DFT results

a 6-atom Cu cluster on Mo(110), with half a layer of O in threefold hollows (2×1), lowest flat-lying form by r2SCAN+rVV10 → minimum intra-cluster Cu-Cu bond length 2.30 Å, closest contact with a surface O atom 1.96 Å, cluster charge by Bader (QTAIM) partitioning 0.88 e, total Hirshfeld spin moment of the cluster 0.0 μB, E_adh, frozen free-cluster reference (positive = bound) 8.94 eV
gas-phase dissociation SnH2Me2 → SnHMe2 + H by CCSD(T)//ωB97X-D3(BJ) (remark: not checked against measurements) → bond dissociation energy D_0 3.26 eV
NiAl intermetallic (space group Pm-3m, No. 221), cobalt diffusion via vacancies, on the Ni sublattice, in a pair with one Ni vacancy by optB86b-vdW on r2SCAN geometries → local magnetic moment on Co in the transition state 0.35 μB
CoSi (cobalt silicide) (space group P213, No. 198), suspended 0.55 nm diameter [110]-oriented nanowire, modeled as a periodic Co7Si7 cell of 14 atoms by RPBE on rescaled r2SCAN geometries (remark: this method missed its lab check on elements' work functions; partly reconstructed from the ideal cut) → work function 4.43 eV